{"formula": "Rb2Zn2OSe2", "sg": "C2/m, no. 12", "case": "uniaxial [100] strain of +1%", "xc": "PBEsol+D3(BJ)+U", "computed minimum direct energy gap [eV]": 1.937}
{"formula": "SnHf2SiO8", "sg": "P2/m, no. 10", "case": "keeping the SnGe2SiO8 lattice", "xc": "HSE06 hybrid DFT", "computed minimum direct energy gap [eV]": 4.957}
{"formula": "MgZn4S4Se", "sg": "R3m", "xc": "HSE06 hybrid DFT", "computed minimum direct energy gap [eV]": 2.802}
{"formula": "BaSn2O3", "sg": "C2/c, no. 15", "case": "applied [001]–[010] shear of +0.75%", "xc": "AM05", "computed minimum direct energy gap [eV]": 1.586}
{"formula": "Ge5S2Te3", "sg": "Cm, no. 8", "xc": "PBEsol+SOC", "computed minimum direct energy gap [eV]": 0.664}
{"formula": "thallium(I) orthovanadate", "sg": "Imm2, no. 44", "case": "uniaxial [100] strain of -1.5%", "xc": "evGW@r2SCAN", "computed minimum direct energy gap [eV]": 4.378}
{"formula": "Ga3AlP2As2", "sg": "Pmm2", "xc": "HSE06 hybrid DFT", "computed minimum direct energy gap [eV]": 2.057}
{"formula": "BaMg2Sb2", "sg": "P-3m1", "xc": "r2SCAN meta-GGA", "computed minimum direct energy gap [eV]": 1.961}
{"formula": "Ga2PbBr6", "sg": "R3", "case": "-3% biaxial strain in the (0001) plane", "xc": "HSE06+D3", "computed minimum direct energy gap [eV]": 3.586, "E_strained − E_unstrained [meV atom⁻¹]": 4.949, "direction-averaged in-plane stress σ_ip (positive for tension) [GPa]": -0.724}
{"formula": "CaSnO3", "sg": "Cmcm", "xc": "PBEsol+D3", "computed minimum direct energy gap [eV]": 2.238}
{"formula": "NOClF4", "sg": "I4cm", "xc": "DSH", "computed minimum direct energy gap [eV]": 6.554}
{"formula": "GaAlS3", "sg": "R32", "xc": "HSE06 hybrid DFT", "computed minimum direct energy gap [eV]": 2.656}